DFT results

[r2SCAN+rVV10 with HSE06 band edges] Pnma YCuS2(100) on an I-42d AgAlTe2(103) substrate: valence offset (film less substrate) = -0.90 eV, conduction offset (film less substrate) = -0.22 eV
[r2SCAN] substitutional S on the P site at the Au(001)/InP(001) interface, 1.43×10¹⁴ per cm² (remark: a lone dopant may differ; an idealized interface; this method failed its lab check on Si and Ge): energy relative to the main interface site (in place of P, in the interior of InP) = 0.80 eV, energy relative to the main interface site (in place of P, in the sixth atomic layer of InP) = 0.53 eV, energy relative to the main interface site (in place of P, in the fourth atomic layer of InP) = 0.31 eV, energy relative to the main interface site (in place of P, in the second atomic layer of InP) = 0.00 eV
[r2SCAN with HSE06 band edges] ZrSi on Si(110), with segregated Ga (remark: this method failed its lab check): electron barrier = 0.34 eV, hole barrier = 0.78 eV
[r2SCAN+rVV10 with HSE06 band edges] F-43m ZnSe(110) on a Pnma LaInO3(100) substrate: valence offset (film less substrate) = 1.99 eV, conduction offset (film less substrate) = -0.02 eV
[r2SCAN+rVV10] Pm-3m LaMg(100) on P-4m2 CdZnTe2(001) [zincblende (100)] (remark: this method failed a lab check: work of separation): work of separation = 1.96 J/m²
[r2SCAN+rVV10 with HSE06 band edges] R-3m PdCoO2(01-12)/C2/c V2Se9(110) contact (remark: this method failed a lab check: a barrier's change between two metals on one substrate): electron barrier = 0.85 eV, hole barrier = 0.69 eV
[r2SCAN+rVV10] Fd-3m ZnGa2O4(111) covered by I4/mmm In(101): shortest distance across = 2.23 Å, interface dipole = 1.18 eV
[a dielectric-dependent hybrid+SOC] YScO3/SrTi0.5Hf0.5O3 heterojunction (substrate: SrTiO3(001)): hole barrier from the first layer into the second = 0.463 eV, calculated first layer's gap = 6.835 eV, calculated second layer's gap = 4.808 eV
[r2SCAN+rVV10] monolayer WSSe (S side down) on Mo(111): unrelaxed work of separation = 2.023 J/m², spacing = 1.826 Å, work function of the contact = 4.027 eV, change of vacuum level on adding the sheet = 0.045 eV
[r2SCAN+rVV10 with HSE06 band edges] I41/amd ZrSiO4(110) on a R-3m CsICl2(10-11) substrate: valence offset (film less substrate) = -2.14 eV, conduction offset (film less substrate) = 1.14 eV
[r2SCAN+rVV10] R-3m PdCoO2(01-12) covered by I4/m Nb5Se4(100): work of separation = 0.99 J/m², shortest distance across = 2.06 Å, contact potential = -0.95 eV
[r2SCAN with HSE06 band edges] Yb/CdSe(0001) Schottky junction (remark: this method failed a lab check: a barrier's change between two contacts on one III–V crystal; this method failed a lab check: a barrier's change between two nitrides or other such compounds on Si or Ge): electron barrier = -0.29 eV, hole barrier = 1.70 eV